DFT results

MgAs2Te2Se2 (Pnma) was studied in AMSET without the carriers' screening of phonons (r2SCAN's bands fitted to HSE06's, with spin-orbit coupling), where its relative contribution of polar optical phonons to electron scattering in the pure crystal at 300 K equals 91 %, its best-to-worst-axis S²σ ratio at 300 K from AMSET, at the electron concentration that maximizes the best-axis S²σ equals 33.9, its maximum n-type power factor along the best axis at 300 K (AMSET) equals 24.0 μW/(cm K²), its electron conductivity σ_n at 300 K (10¹⁹ electrons/cm³, AMSET) equals 173 S/cm and its electron mobility at n = 10¹⁹ cm⁻³ and 300 K (AMSET) equals 108 cm² V⁻¹ s⁻¹.

ordered W₀.₅Mo₀.₅S₂ (#51) (temperature: 300, carriers: electrons, doping: 19) was studied in r²SCAN, where its relative contribution of polar optical phonons to electron scattering in the pure crystal at 300 K equals 46 %, its intrinsic electron–polar-phonon scattering rate at 300 K equals 0.5 per ps, its deformation potential constant E_1 for electrons equals 2.2 eV and its ion-clamped dielectric constant passed to AMSET equals 11.2.